{"compound": "GaAl2PSb2", "space_group": "Cm", "method": "DFT (PBEsol)", "harmonic average of the effective mass of holes over crystal directions [m₀]": 0.174, "shear modulus (VRH average) [GPa]": 34.47, "E_VRH [GPa]": 87.29, "Poisson's ratio (Hill)": 0.266, "hardness (Vickers, empirical estimate) [GPa]": 5.205}
{"compound": "AlIn2As3", "space_group": "No. 36", "method": "hybrid DFT (HSE06)", "harmonic average of the effective mass of holes over crystal directions [m₀]": 0.175, "shear modulus (VRH average) [GPa]": 33.67, "E_VRH [GPa]": 85.88, "mixing energy relative to InAs and AlAs in the P63mc structure [meV per atom]": 0.568, "Poisson's ratio (Hill)": 0.275, "hardness (Vickers, empirical estimate) [GPa]": 5.084}
{"compound": "GaS2", "space_group": "No. 2", "system": "two-dimensional crystal, 1-layer slab", "method": "vdW-DF-cx", "harmonic average of the effective mass of holes over crystal directions [m₀]": 1.996}
{"compound": "RhTeCl", "space_group": "C2/m", "system": "sheet, 1 layer", "method": "optB88-vdW", "harmonic average of the effective mass of holes over crystal directions [m₀]": 5.623}
{"compound": "InAlO3", "space_group": "No. 36", "method": "DFT (r2SCAN)", "harmonic average of the effective mass of holes over crystal directions [m₀]": 1.743}
{"compound": "Ga2Al5N7", "space_group": "No. 12", "method": "DFT-LDA", "remark": "doubtful", "harmonic average of the effective mass of holes over crystal directions [m₀]": 0.797}
{"compound": "NaAgC2", "space_group": "No. 123", "method": "TASK", "harmonic average of the effective mass of holes over crystal directions [m₀]": 1.035}
{"compound": "CdSnSCl2", "space_group": "No. 63", "method": "r2SCAN+rVV10", "harmonic average of the effective mass of holes over crystal directions [m₀]": 1.613}
{"compound": "Ba4NaAgLi2Te4F4", "space_group": "No. 121", "method": "DFT (r2SCAN)", "harmonic average of the effective mass of holes over crystal directions [m₀]": 0.723, "mixing energy relative to Ba2AgLiTe2F2 and Ba2NaLiTe2F2 in the P-4m2 structure [meV per atom]": 2.335}
{"compound": "ordered MgAs0.5P3.5", "space_group": "No. 1", "method": "DFT (r2SCAN)", "harmonic average of the effective mass of holes over crystal directions [m₀]": 0.379, "50th-percentile optical transition energy [eV]": 4.711, "mixing energy relative to MgP4 and MgAs4 in the P21/c structure [meV per atom]": 11.64}
{"compound": "Ba2SeH2", "space_group": "No. 164", "method": "SCAN+rVV10", "harmonic average of the effective mass of holes over crystal directions [m₀]": 0.703}
{"compound": "RbKZn2P2", "space_group": "No. 164", "method": "DFT (r2SCAN)", "harmonic average of the effective mass of holes over crystal directions [m₀]": 0.220}